When a Sb substitutional on Sn in CoSn2 (I4/mcm) (1 out of 16) is calculated with PBEsol, the energy of substitution is 0.22 eV. We ran r2SCAN on a neutral missing Ge atom (5-fold site) in Ca2PdCu4Ge3 (P-4m2) (30 atoms per supercell) and found that its density of states N(E) averaged over approximately EF ± 0.4 eV is 0.400 states/eV per atom. We ran PBEsol on a Hf substitutional on Y (site 1 of 2) in hexagonal YGaO3 (P63cm) (1 out of 6) and found that its energy of substitution is 1.16 eV. We ran LDA on a neutral Al interstitial in TiAl (P3m1) (40-atom cell) and found that its density of states N(E) averaged over approximately EF ± 0.4 eV is 0.842 states/eV per atom. When a neutral Ag vacancy (next to 7 Ag and 5 Al) in Ag4Al3 (Immm) (35-atom cell, Ag-rich) is calculated with PET-OMat-S (machine-learned potential), the energy of formation is 0.71 eV. We ran PBEsol on a neutral missing Al atom in V2AlN (P63/mmc) (32 atoms per supercell) and found that its density of states N(E) averaged over approximately EF ± 0.4 eV is 0.678 states/eV per atom. We ran PBEsol on a neutral missing Si atom in CuGaSiSe4 (I-4) (35 atoms per supercell) and found that its computed widest band gap in the vicinity of the Fermi level is 1.022 eV and its computed energy gap between occupied and unoccupied states is 1.022 eV. We ran r2SCAN on a neutral S interstitial in LaAuS2 (Pbcm) (32-atom cell, from the pure elements) and found that its energy of formation is 1.32 eV. We ran r2SCAN on the (110) surface plane of ZrTiPdIn (P4mm) (slab thickness = 8.5 Å) and found that its density of states N(E) averaged over approximately EF ± 0.2 eV is 1.026 states/eV per atom. When Au6Ag5Ge (C2/m) is calculated with r2SCAN, the unit cell dimension a is 5.019 angstrom, the b-axis length is 8.750 angstrom, the c is 9.698 angstrom, the density ρ is 14.23 g/cm3, the mean distance to the closest neighbouring atom is 2.898 angstrom and the lattice angle β of the conventional cell is 100.6 °. We ran PBEsol on Fe3Pt5Ni2 (P2/m) and found that its ΔHf is -0.19 eV/atom. We ran PBEsol on a thin film exposing the (100) face of Ti2PtNi2 (ca. 10 Å thick, in the ordered crystal's own setting, outermost Ni sites occupied by Fe) and found that its magnetic moment is 0.25 Bohr magnetons per atom.